Relaxed structures from a DFT study of the gas-phase protolysis Ni(CH2CHCH2)2 + CH3SH → Ni(CH2CHCH2)(CH3S) + CH3CHCH2

They can include metastable forms and fragments. Learned potentials proposed many of the starting structures.

A free molecule (4 C, 8 H, 1 Ni and 1 S atoms, singlet), relaxed in ωB97X-D3(BJ):
14
pbc="F F F"
Ni -0.174 -0.209 0.132
C -0.634 1.52 0.922
H -0.917 1.59 1.975
H -1.37 1.909 0.208
C 0.74 1.472 0.57
H 1.494 1.398 1.363
C 1.085 1.106 -0.742
H 0.461 1.427 -1.586
H 2.126 0.873 -0.983
C -0.527 -2.284 -0.431
H 0.313 -1.551 -0.791
H -1.016 -2.553 -1.377
H 0.064 -3.125 -0.046
S -1.644 -1.573 0.785

The products' complex (7 C, 14 H, 1 Ni and 1 S atoms, singlet), relaxed in ωB97X-D3(BJ):
23
pbc="F F F"
Ni -0.242 -0.011 -0.118
C 0.431 0.7 -1.978
H 0.428 -0.142 -2.676
H -0.286 1.504 -2.16
C 1.458 0.878 -1.088
H 1.534 1.839 -0.571
C 2.651 -0.03 -0.96
H 2.52 -0.964 -1.525
H 3.547 0.485 -1.345
C 0.006 -1.986 -0.614
H 0.123 -2.342 -1.641
H 0.839 -2.206 0.066
C -1.27 -1.741 -0.097
H -2.138 -1.776 -0.767
C -1.37 -1.058 1.136
H -2.34 -0.682 1.464
H -0.65 -1.269 1.936
C -1.707 1.795 2.262
H -2.719 1.558 1.903
H -1.421 1.067 3.036
H -1.737 2.791 2.728
S -0.506 1.864 0.914
H 2.849 -0.276 0.095
